First-principles data

| formula | space group | system | method | remark | result |
|---|---|---|---|---|---|
| unsupported 3-cation-layer slab model of the rutile (P42/mnm) TiO2 (001) surface | - | clean surface, symmetry-constrained | r2SCAN+rVV10 | not checked against measurements; keeps its phase only while its symmetry is held | surface stress along the cell's 4.58 Å edge (positive if tensile) 2.16 N/m; surface stress perpendicular to the cell's 4.58 Å edge (positive if tensile) 2.16 N/m; magnitude of the shear surface stress along the cell's 4.58 Å edge 2.44 N/m |
| a-InGaZnO (In:Ga:Zn = 2:1:3) | - | metal with a share of the trapped electrons at an O vacancy (charge 0) | r2SCAN ΔSCF | not checked against measurements; a learned potential made the glass; some sites may ionize in a larger cell; some sites include a lasting rearrangement of the glass | core-level In 3d binding-energy shift (relative to its element's mean in the defect-free film, mean over 8 sites where that is In) -0.46 eV; core-level In 3d binding-energy shift (relative to its element's mean in the defect-free film, lowest of 8 sites where that is In) -0.72 eV; core-level In 3d binding-energy shift (relative to its element's mean in the defect-free film, highest of 8 sites where that is In) -0.03 eV; scatter (1σ) of the core-level In 3d binding-energy shift (over 8 sites where that is In) 0.23 eV; core-level In 3d binding-energy shift (relative to its element's mean in the defect-free film, mean over the 3 sites where it's bonded to 3 O) -0.39 eV; core-level In 3d binding-energy shift (relative to its element's mean in the defect-free film, mean over the 3 sites where it's bonded to 5 O) -0.57 eV |
| monoclinic HfO2 | P21/c | N on O's site, on the O site with 3 Hf neighbours at a mean 2.08 Å, net spin 0 μB at charge +3 and 1 μB at charge +2, in a metastable form at charge +3 | HISS | one charge is never the lowest (negative U); a lower electronic state was found; the host itself traps this carrier about as well; this method missed its lab check | transition level above valence band (+3/+2) 0.77 eV; transition level below conduction band (+3/+2) 5.81 eV |
| gas-phase BOI fragmenting into BI and atomic oxygen | - | - | r2SCAN-D4//ωB97X-D3(BJ) | not checked against measurements | bond dissociation energy at 0 K 8.63 eV |
| dication [La(C2H3O2)(H2O)8]²⁺ in water | - | tricapped trigonal prismatic, singlet, ligand bound by 1 carboxyl O; ligand, in any protonation state: acetate | B3LYP-D4/C-PCM with no outer waters | - | O-H bond length of the most positive H 0.970 Å; zero-point energy 630.3 kJ/mol; coordination number of La 9 |
| Pb3Y | Pm-3m | r2SCAN lattice parameters and atomic positions | GGA-PBEsol | - | mean Fermi velocity 9.29 ×10⁵ m/s |
| bare Cu(111) surface | - | reaction Ru(EtCp)2 → C14H17Ru* + H* (by C-H scission; Ru(EtCp)2 = bis(ethylcyclopentadienyl)ruthenium) at a full inhibitor layer of methanethiol (bound by MeSH → CH3S* + ½ H2; 6.1 per nm²), 1.48 nm² surface unit cell, gas-phase pressure of 10 Pa | transition-state theory on r2SCAN+rVV10 | not checked against measurements; a surface atom is drawn up, over an unknown barrier; an unconfirmed saddle; assumes that the H is carried off; with estimated vibrations | log10 of the net rate per site in s⁻¹, ignoring competing reactions (150 °C) -17.2; log10 of the net rate per site in s⁻¹, ignoring competing reactions (250 °C) -14.0; log10 of the net rate per site in s⁻¹, ignoring competing reactions (350 °C) -11.8 |
| dissociation of an isolated SO2F molecule into SOF and O⁻ upon capture of a free electron | - | - | ωB97M-V//ωB97X-D3(BJ) | not checked against measurements | thermochemical threshold energy at 0 K 2.12 eV |
| N_O defect in amorphous InGaZnO4 with a low mass density of 5.24 g cm⁻³ | - | charge +1, as N bonded to an O, with O bonded to Ga at 1.94 Å, Zn at 2.11 Å, and N bonded to Ga at 1.95 Å, In at 2.13 Å, Zn at 2.45 Å | r²SCAN | a learned potential made the glass; the holes would rather be in the valence band | O-N bond length 1.536 Å; highest harmonic wavenumber of the defect's atoms, with the host held 742 cm-1; Bader charge of that O -0.89 e; Bader charge of that N -0.84 e |
| gaseous Y(SH)2 | - | name: bis(sulfanyl)yttrium | ωB97M-V//ωB97X-D3(BJ) | not checked against measurements | vertical ionization energy 6.36 eV; adiabatic ionization energy 6.18 eV; vertical electron affinity 1.38 eV; adiabatic electron affinity 1.54 eV; anion vertical detachment energy 1.56 eV |
| pyridine adsorbed on the clean Rh(111) surface | - | coverage 1.01 × 10¹⁴ cm⁻², molecular state | rev-vdW-DF2 | - | shortest bond from adsorbate N to surface Rh 2.10 Å |
| pair of neutral Mo and Cs atoms in vacuum | - | lowest-lying state found, rV(r)/(Z_1Z_2) in atomic units | scalar-relativistic r2SCAN | not checked against measurements | screening function (2.4 Å apart) 8.4e-05; screening function (2.6 Å apart) 3.69e-05; screening function (2.8 Å apart) 4.53e-06; screening function (3 Å apart) -1.96e-05 |
| Al2O3 on (0001)-oriented GaN | - | O atom (bonded to 2 Al at 1.82 to 1.90 Å and 1 Ga at 1.90 Å; 1.0 Å into the amorphous Al2O3 from the interface at the Ga face (0001) of GaN) in a stack | r2SCAN ΔSCF on HSE06 geometries | atoms' shifts narrowly missed their lab check; one small model of the interface; the glass has partly ordered | core-level O 1s binding-energy shift (relative to the mean line inside the amorphous Al2O3) -0.52 eV |
| Sr4Ti3O10 in the Ruddlesden-Popper structure | - | (001) film clamped to the lattice of SrMoO3, space group Aea2 | r2SCAN+rVV10 | not checked against measurements; its symmetry isn't settled | share of O in the valence band edge 0.99; share of Ti in the conduction band edge 0.91; share of O in the conduction band edge 0.05 |
| bond-scission step acac(ad) → CH3C(O)CHC(CH2)O(ad) + H(ad) on the Ru(10-11) facet | - | acac: acetylacetonate | RPBE//rev-vdW-DF2 | not checked against measurements | reaction energy (each species adsorbed separately) -0.52 eV |
| low quartz (SiO2) | - | gold interstitial (Au_i), charge +2, spin 1/2, about C2 symmetry, nucleus: Si with 4 O at 1.57 to 1.70 Å, 2.91 Å from the atom with the most spin, mean of 2 alike | r2SCAN on HSE06 geometries | the isotropic part lacks core polarization | isotropic ²⁹Si hyperfine coupling a 4.54 MHz; axial ²⁹Si hyperfine coupling b (A∥ = a + 2b) 0.38 MHz |
| pair of neutral In and Pb atoms in vacuum | - | energy: CM frame, scattering: classical, potential: repulsive part, state: lowest found | scalar-relativistic MP2 | not checked against measurements | momentum-transfer cross section (at 100 eV) 5.86 Å²; momentum-transfer cross section (at 300 eV) 3.91 Å² |
| sellaite (MgF2) | - | phosphorus replacing fluorine (P_F) | HSE | the host's gap may be too narrow | transition level above valence band (+4/+3) 2.96 eV; transition level below conduction band (+4/+3) 6.51 eV; transition level above valence band (+3/+2) 3.52 eV; transition level below conduction band (+3/+2) 5.95 eV; transition level above valence band (+2/+1) 4.85 eV; transition level below conduction band (+2/+1) 4.62 eV |
| cyclo[C(CH3)(SiCl)CHCHCHCH](ad) → CH3C5H4(ad) + SiCl(ad) on PtSi(011) (Si-terminated, axes b < a < c) | - | - | harmonic transition-state theory on r2SCAN+rVV10//rev-vdW-DF2 | the same calculation in rev-vdW-DF2 missed its lab check on barriers; the surface itself rearranges; no saddle, as the path falls straight to the products | log10 of the forward rate constant in s⁻¹ (200 °C) 4.7; log10 of the forward rate constant in s⁻¹ (300 °C) 6.4; log10 of the forward rate constant in s⁻¹ (400 °C) 7.6 |
| gaseous W(NH2O)(OH)Cl2 | - | - | r2SCAN-D4//ωB97X-D3(BJ) | the singlet is spin-contaminated, so the true gap may be twice this; strong spin-orbit coupling is left out | energy of the singlet relative to the triplet 33.8 kJ/mol |
| pair of neutral Na and Te atoms in vacuum | - | lowest electronic state found, relative to the separated-atom limit | scalar-relativistic ωB97M-V | not checked against measurements; the basis may hold a barely bound electron too tightly | interaction energy (0.2 Å apart) 10206.2 eV; interaction energy (0.4 Å apart) 2075.0 eV |
| gaseous CaH | - | name: calcium monohydride | binary-encounter-Bethe (BEB) theory on Hartree-Fock orbitals with an ωB97M-V threshold | not checked against measurements | peak total electron-impact ionization cross section 6.83 Å²; electron energy at the peak of the ionization cross section 30 eV |
| AuMg3 | P6_3/mmc | r2SCAN lattice parameters and atomic positions | HSE06 + Boltzmann transport with a constant mean free path | not checked against measurements | transverse orbital magnetoresistance Δρ/ρ (averaged over three axes, with field times mean free path at 100 T nm) 1.9 %; transverse orbital magnetoresistance Δρ/ρ (averaged over three axes, with field times mean free path at 1000 T nm) 39 %; longitudinal orbital magnetoresistance Δρ/ρ (averaged over three axes, with field times mean free path at 100 T nm) 0.76 %; longitudinal orbital magnetoresistance Δρ/ρ (averaged over three axes, with field times mean free path at 1000 T nm) 12 % |
| gaseous AlH2(OtBu)⁻ | - | doublet, anion of: (tert-butoxo)dihydridoaluminium | ωB97X-D3(BJ) | the ion is at best metastable | shortest Al-H distance (center to ligand) 1.633 Å; longest Al-H distance (center to ligand) 1.645 Å; Al-O distance 1.780 Å; H-Al-H angle 112 degrees; smallest H-Al-O angle 108 degrees; largest H-Al-O angle 110 degrees |
| a-InGaZnO (In:Ga:Zn = 3:1:2) | - | O atom (bonded to 3 In and 1 Zn; to 2 In and 1 Zn without the defect; 3.56 Å from the defect) at an O vacancy (charge 0; the missing O was bonded to 3 In and 1 Zn; nearest metals Zn at 1.6 Å, In at 1.9 Å, In at 2.5 Å, In at 2.9 Å and In at 3.1 Å) | r²SCAN | such values missed their lab check; a learned potential made the glass; it may ionize in a larger cell | quadrupole coupling C_Q of ¹⁷O 2.04 MHz; field-gradient asymmetry η 0.40 |
| gaseous SiBr2⁺ | - | doublet, cation of: dibromosilylene | ωB97X-D3(BJ) | - | harmonic wavenumber (mode 1 of 3 in ascending order) 124 cm-1; harmonic wavenumber (mode 2 of 3 in ascending order) 416 cm-1; harmonic wavenumber (mode 3 of 3 in ascending order) 590 cm-1 |
| reaction Al(acac)(CH3)2* → Al(acac)(CH3)* + CH3* on Al/Ir-terminated IrAl(110) | - | acac: acetylacetonate | harmonic transition-state theory on r2SCAN+rVV10//rev-vdW-DF2 | the same calculation in rev-vdW-DF2 missed its lab check on barriers | log10 of the backward rate constant in s⁻¹ (300 °C, per site at unit coverages) 5.8; log10 of the reaction probability per collision from the gas (300 °C) 0.0 |
| 3C-SiC | - | hafnium replacing carbon (Hf_C), 1×10²⁰ cm⁻³ defects in the +2 charge state, Hf displaced on relaxation into an interstitial–vacancy-like pair, without phonon–carrier scattering | PBEsol (partly with r2SCAN force constants) + T-matrix and Boltzmann transport | the same calculation in r2SCAN missed its lab check on dopants that give free carriers; the defect's scattering is probably a little low; may not be converged in the phonon mesh; from a small supercell, whose images affect the defect strongly | lattice thermal conductivity at 300 K (with only the defect's force-constant change) 173 W/(m K) |
| InCuPt2 | P4/mmm | (111) single crystal, transport along [10-1], fully diffuse surface scattering (p = 0) | r2SCAN + a Boltzmann size-effect model | not checked against measurements; its bulk resistivity comes from a calculation that missed its lab check | thin-film resistivity at 295 K (5 nm thick) 21.2 μΩ cm; thin-film resistivity at 295 K (10 nm thick) 14.6 μΩ cm; thin-film resistivity at 295 K (20 nm thick) 11.0 μΩ cm |
| C | Fd-3m | nitrogen-hydrogen pair (N_C–H_i), charge +1, spin 1/2, about C3v symmetry, nucleus: H with 1 N at 1.07 Å and 1 C at 1.20 Å, part of the defect, 1.2 Å from the atom with the most spin | HSE | - | isotropic ¹H hyperfine coupling a -26.1 MHz; axial ¹H hyperfine coupling b (A∥ = a + 2b) 73.4 MHz; net spin on the atom (in its Voronoi cell) 0.131 electrons; net s spin on the atom (in its PAW sphere) -0.001 electrons; net p spin on the atom (in its PAW sphere) 0.056 electrons |
| zinc-blende BAs | - | sodium interstitial (Na_i), at the energy minimum of the migration path | GGA-PBEsol | not checked against measurements | isotropic principal value of the elastic dipole (positive if it expands the crystal) (charge +1, Fermi level at the valence band top) 14.8 eV |
| gaseous SFBr | - | name: bromofluorosulfur | B2GP-PLYP-D3(BJ)//ωB97X-D3(BJ) | not checked against measurements | vertical ionization energy 9.56 eV; vertical electron affinity 0.26 eV; adiabatic electron affinity 1.98 eV; anion vertical detachment energy 3.61 eV |